| Compound | Space group | Theory | Result |
|---|---|---|---|
| Zr5Ti4Ir4 | I4/m | DFT-r2SCAN | states at the Fermi level per eV per atom of its element (Zr 4d) 0.74; states at the Fermi level per eV per atom of its element (Ti 3d) 0.74; states at the Fermi level per eV per atom of its element (Ir 5d) 0.25 |
| LiCoGe | P4/nmm | DFT-r2SCAN | states at the Fermi level per eV per atom of its element (Co 3d) 0.49; states at the Fermi level per eV per atom of its element (Ge 4s) 0.025; states at the Fermi level per eV per atom of its element (Ge 4p) 0.27 |
| SrLaCuSi3 | Fmmm | DFT-r2SCAN | states at the Fermi level per eV per atom of its element (Sr 4d) 0.68; states at the Fermi level per eV per atom of its element (La 5d) 0.95; states at the Fermi level per eV per atom of its element (La 4f) 0.083; states at the Fermi level per eV per atom of its element (Cu 3d) 0.077; states at the Fermi level per eV per atom of its element (Si 3p) 0.19 |
| Ta2Ni3Zn | P63/mmc | DFT-r2SCAN | states at the Fermi level per eV per atom of its element (Ta 5d) 1.20; states at the Fermi level per eV per atom of its element (Ni 3d) 0.57; states at the Fermi level per eV per atom of its element (Zn 3d) 0.024 |
| PaCuP2 | I4/mmm | DFT-r2SCAN | states at the Fermi level per eV per atom of its element (Pa 6d) 0.37; states at the Fermi level per eV per atom of its element (Pa 5f) 1.90; states at the Fermi level per eV per atom of its element (Cu 3d) 0.058; states at the Fermi level per eV per atom of its element (P 3p) 0.10 |
| Zr5Ga6 | Cmmm | DFT-r2SCAN | states at the Fermi level per eV per atom of its element (Zr 4d) 0.92; states at the Fermi level per eV per atom of its element (Ga 4s) 0.005; states at the Fermi level per eV per atom of its element (Ga 4p) 0.14 |
| SrAgSn2 | Cmcm | DFT-r2SCAN | states at the Fermi level per eV per atom of its element (Sr 4d) 0.29; states at the Fermi level per eV per atom of its element (Ag 4d) 0.058; states at the Fermi level per eV per atom of its element (Sn 5s) 0.053; states at the Fermi level per eV per atom of its element (Sn 5p) 0.35 |
| Ag2AuGa2 | C2/c | DFT-r2SCAN | states at the Fermi level per eV per atom of its element (Ag 4d) 0.057; states at the Fermi level per eV per atom of its element (Au 5d) 0.066; states at the Fermi level per eV per atom of its element (Ga 4s) 0.099; states at the Fermi level per eV per atom of its element (Ga 4p) 0.37 |
| LaAgGa2 | Cmcm | DFT-r2SCAN | states at the Fermi level per eV per atom of its element (La 5d) 0.76; states at the Fermi level per eV per atom of its element (La 4f) 0.082; states at the Fermi level per eV per atom of its element (Ag 4d) 0.090; states at the Fermi level per eV per atom of its element (Ga 4s) 0.035; states at the Fermi level per eV per atom of its element (Ga 4p) 0.36 |
| PaP | Fm-3m | DFT-r2SCAN | states at the Fermi level per eV per atom of its element (Pa 6d) 0.28; states at the Fermi level per eV per atom of its element (Pa 5f) 1.27; states at the Fermi level per eV per atom of its element (P 3p) 0.024 |
| YMg4Ga2 | Cmmm | DFT-r2SCAN | states at the Fermi level per eV per atom of its element (Y 4d) 0.81; states at the Fermi level per eV per atom of its element (Ga 4s) 0.051; states at the Fermi level per eV per atom of its element (Ga 4p) 0.39 |
| Cs2LaCu3F12 | R-3m | DFT-r2SCAN | states at the Fermi level per eV per atom of its element (La 5d) 0.00; states at the Fermi level per eV per atom of its element (La 4f) 0.00; states at the Fermi level per eV per atom of its element (Cu 3d) 0.16; states at the Fermi level per eV per atom of its element (F 2p) 0.014 |
| CaPt2Au4 | I4/mmm | DFT-r2SCAN | states at the Fermi level per eV per atom of its element (Ca 3d) 0.18; states at the Fermi level per eV per atom of its element (Pt 5d) 0.58; states at the Fermi level per eV per atom of its element (Au 5d) 0.11 |
| AgTaSe3 | Cmcm | DFT-r2SCAN | states at the Fermi level per eV per atom of its element (Ag 4d) 0.010; states at the Fermi level per eV per atom of its element (Ta 5d) 0.058; states at the Fermi level per eV per atom of its element (Se 4p) 0.021 |
| Cr3PdN | P-4m2 | DFT-r2SCAN | states at the Fermi level per eV per atom of its element (Cr 3d) 0.65; states at the Fermi level per eV per atom of its element (Pd 4d) 0.25; states at the Fermi level per eV per atom of its element (N 2p) 0.22 |
| MnFe3 | P6_3/mmc | DFT-r2SCAN | states at the Fermi level per eV per atom of its element (Mn 3d) 0.29; states at the Fermi level per eV per atom of its element (Fe 3d) 0.86 |